In<sub>2</sub>Sc<sub>3</sub>LuN<sub>6</sub> (space group P3m1) | PET-OMat-S (machine-learned potential) | ΔE<sub>f</sub>: -1.21 eV per atom
SnCdPb<sub>2</sub>Se<sub>4</sub> (space group R3m), uniaxially strained by +1.6% along [0001] | DFT-r2SCAN | volume per atom: 27.4 Å³/atom
Hg<sub>2</sub>Mn<sub>2</sub>STe<sub>3</sub> (space group R3m) | MACE-MPA-0 (machine-learned potential) (remark: without LO-TO splitting) | maximum zone-center phonon frequency (no LO-TO splitting): 265 cm⁻¹
TiHf2Ge6 (space group C222) | DFT-HSE06 | volume per atom: 17.0 Å³/atom